PBEsol predicts that polar orthorhombic (Pca21) ZrO2 with Gd on 6.25% of the cation sites and compensating vacancies on 1.56% of the O sites (εxx = εyy = -2% referred to the polar phase's (111) plane, this phase's own lowest-energy orientation, one SQS realization, Zr30Gd2O63) (remark: not checked against measurements; the polar phase is strongly distorted; the best-oriented polar phase is strongly distorted) has an energy relative to the polar Pca21 film of 0.0 meV per formula unit. HSE06 on r²SCAN+rVV10 geometries gives antipolar orthorhombic (Pbca) Hf0.5Zr0.5O2 doped with 6.25 cat.% Al, charge-compensated by oxygen vacancies on 1.56% of the O sites (εxx = εyy = -1% referred to the polar phase's (111) plane, this phase's own lowest-energy orientation, one SQS realization, Hf15Zr15Al2O63) (remark: not checked against measurements) an energy relative to the polar Pca21 film of 8.6 meV per formula unit. r²SCAN+rVV10 predicts that P42/nmc tetragonal HfO2 containing 6.25% silicon on the metal sites (εxx = εyy = 0% referred to the polar phase's (001) plane, this phase's own lowest-energy orientation, one SQS realization, Hf30Si2O64) (remark: this method missed its lab check; the tetragonal cell is distorted, and is tetragonal only on average) has an energy relative to the polar Pca21 film of -15.0 meV per formula unit. PBEsol gives P42/nmc tetragonal Hf0.5Zr0.5O2, Y on 6.25% of cation sites, compensating O vacancies on 1.56% of O sites (εxx = εyy = +1% referred to the polar phase's (001) plane, this phase's own lowest-energy orientation, one SQS realization, Hf15Zr15Y2O63) (remark: the same calculation in r2SCAN+rVV10 missed its lab check; the tetragonal cell is distorted, and is tetragonal only on average) an energy relative to the polar Pca21 film of 29.7 meV per formula unit. HSE06 on r²SCAN+rVV10 geometries gives P42/nmc-phase HfO2 with 1.56% O-site vacancies left uncompensated (lattice-matched to the (111) plane of the polar phase at 0% biaxial strain, in its own lowest-energy orientation, Hf32O63 supercell) (remark: the same calculation in r2SCAN+rVV10 missed its lab check) an energy relative to the polar Pca21 film of 74.0 meV per formula unit. PBEsol gives antipolar orthorhombic (Pbca) Hf0.5Zr0.5O2 with Sc on 6.25% of the cation sites and compensating vacancies on 1.56% of the O sites (clamped to the polar phase's (111) plane at +3% biaxial strain, in its own lowest orientation, one quasi-random Hf15Zr15Sc2O63 cell) (remark: not checked against measurements) an energy relative to the polar Pca21 film of 1.4 meV per formula unit. LDA gives polar orthorhombic (Pca21) HfO2 with Al on 6.25% of the cation sites and compensating vacancies on 1.56% of the O sites (εxx = εyy = -2% referred to the polar phase's (001) plane, this phase's own lowest-energy orientation, one SQS realization, Hf30Al2O63) (remark: not checked against measurements) an energy relative to the polar Pca21 film of -20.7 meV per formula unit. r²SCAN+rVV10 gives P42/nmc tetragonal ZrO2, Sr on 3.12% of cation sites, compensating O vacancies on 1.56% of O sites (εxx = εyy = -2% referred to the polar phase's (001) plane, this phase's own lowest-energy orientation, one SQS realization, Zr31SrO63) (remark: this method missed its lab check) an energy relative to the polar Pca21 film of 14.0 meV per formula unit. r²SCAN+rVV10 gives titanium-doped ZrO2, antipolar orthorhombic phase (Pbca), dopant concentration 6.25% of cation sites (εxx = εyy = +3% referred to the polar phase's (001) plane, this phase's own lowest-energy orientation, one SQS realization, Zr30Ti2O64) (remark: not checked against measurements) an energy relative to the polar Pca21 film of -3.7 meV per formula unit. r²SCAN+rVV10 predicts that antipolar orthorhombic (Pbca) ZrO2 with Ce on 6.25% of the cation sites (clamped to the polar phase's (001) plane at 0% biaxial strain, in its own lowest orientation, one quasi-random Zr30Ce2O64 cell) (remark: not checked against measurements) has an energy relative to the polar Pca21 film of -8.8 meV per formula unit. r²SCAN+rVV10 predicts that antipolar orthorhombic (Pbca) Hf0.5Zr0.5O2 doped with 6.25 cat.% Gd, charge-compensated by oxygen vacancies on 1.56% of the O sites (εxx = εyy = +2% referred to the polar phase's (111) plane, this phase's own lowest-energy orientation, one SQS realization, Hf15Zr15Gd2O63) (remark: not checked against measurements) has an energy relative to the polar Pca21 film of -9.6 meV per formula unit. r²SCAN gives polar orthorhombic (Pca21) Hf0.5Zr0.5O2 with Mg on 3.12% of the cation sites and compensating vacancies on 1.56% of the O sites (εxx = εyy = +3% referred to the polar phase's (111) plane, this phase's own lowest-energy orientation, one SQS realization, Zr16Hf15MgO63) (remark: not checked against measurements) an energy relative to the polar Pca21 film of 0.0 meV per formula unit. r²SCAN+rVV10 predicts that polar orthorhombic HfO2 (space group Pca2₁) (in-plane lattice fixed to the polar phase's (011) plane at -2% biaxial strain, most stable orientation of this phase) (remark: not checked against measurements) has an energy relative to the polar Pca21 film of 0.0 meV per formula unit. r²SCAN+rVV10 gives tetragonal (P42/nmc) HfO2 with Ba on 3.12% of the cation sites and compensating vacancies on 1.56% of the O sites (clamped to the polar phase's (111) plane at +3% biaxial strain, in its own lowest orientation, one quasi-random Hf31BaO63 cell) (remark: this method missed its lab check; the tetragonal cell is distorted, and is tetragonal only on average) an energy relative to the polar Pca21 film of 17.8 meV per formula unit. PBEsol gives monoclinic (P21/c) HfO2 with Ce on 6.25% of the cation sites (clamped to the polar phase's (001) plane at +2% biaxial strain, in its own lowest orientation, one quasi-random Hf30Ce2O64 cell) (remark: not checked against measurements) an energy relative to the polar Pca21 film of -77.6 meV per formula unit. r²SCAN+rVV10 gives P42/nmc tetragonal Hf0.5Zr0.5O2 containing 6.25% titanium on the metal sites (εxx = εyy = -1% referred to the polar phase's (111) plane, this phase's own lowest-energy orientation, one SQS realization, Hf15Zr15Ti2O64) (remark: this method missed its lab check; the tetragonal cell is distorted, and is tetragonal only on average) an energy relative to the polar Pca21 film of 30.7 meV per formula unit. r²SCAN gives antipolar orthorhombic (Pbca) Hf0.5Zr0.5O2 (clamped to the polar phase's (001) plane at -1% biaxial strain, in its own lowest orientation, one quasi-random Hf16Zr16O64 cell) (remark: not checked against measurements) an energy relative to the polar Pca21 film of -19.2 meV per formula unit. HSE06 on r²SCAN+rVV10 geometries predicts that P42/nmc tetragonal HfO2, Sr on 3.12% of cation sites, compensating O vacancies on 1.56% of O sites (εxx = εyy = +1% referred to the polar phase's (111) plane, this phase's own lowest-energy orientation, one SQS realization, Hf31SrO63) (remark: the same calculation in r2SCAN+rVV10 missed its lab check; the tetragonal cell is distorted, and is tetragonal only on average) has an energy relative to the polar Pca21 film of 35.2 meV per formula unit. r²SCAN+rVV10 gives germanium-doped ZrO2, antipolar orthorhombic phase (Pbca), dopant concentration 6.25% of cation sites (εxx = εyy = +2% referred to the polar phase's (001) plane, this phase's own lowest-energy orientation, one SQS realization, Zr30Ge2O64) (remark: not checked against measurements) an energy relative to the polar Pca21 film of 35.1 meV per formula unit. r²SCAN+rVV10 gives the tetragonal polymorph of ZrO2 (P42/nmc) (in-plane lattice fixed to the polar phase's (111) plane at +2% biaxial strain, most stable orientation of this phase) (remark: this method missed its lab check) an energy relative to the polar Pca21 film of 19.9 meV per formula unit. r²SCAN gives antipolar orthorhombic (Pbca) HfO2 doped with 3.12 cat.% Ca, charge-compensated by oxygen vacancies on 1.56% of the O sites (εxx = εyy = +1% referred to the polar phase's (111) plane, this phase's own lowest-energy orientation, one SQS realization, Hf31CaO63) (remark: not checked against measurements) an energy relative to the polar Pca21 film of -9.1 meV per formula unit. r²SCAN+rVV10 predicts that Ce-doped orthorhombic Pbcn Hf0.5Zr0.5O2 with 6.25% of cation sites doped (εxx = εyy = 0% referred to the polar phase's (001) plane, this phase's own lowest-energy orientation, one SQS realization, Hf15Zr15Ce2O64) (remark: not checked against measurements) has an energy relative to the polar Pca21 film of 100.1 meV per formula unit. HSE06 on r²SCAN+rVV10 geometries predicts that P42/nmc tetragonal ZrO2, Y on 6.25% of cation sites, compensating O vacancies on 1.56% of O sites (εxx = εyy = -2% referred to the polar phase's (001) plane, this phase's own lowest-energy orientation, one SQS realization, Zr30Y2O63) (remark: the same calculation in r2SCAN+rVV10 missed its lab check) has an energy relative to the polar Pca21 film of -7.3 meV per formula unit. r²SCAN+rVV10 predicts that polar orthorhombic (Pca21) HfO2 with Mg on 3.12% of the cation sites and compensating vacancies on 1.56% of the O sites (εxx = εyy = -2% referred to the polar phase's (111) plane, this phase's own lowest-energy orientation, one SQS realization, Hf31MgO63) (remark: not checked against measurements) has an energy relative to the polar Pca21 film of 0.0 meV per formula unit.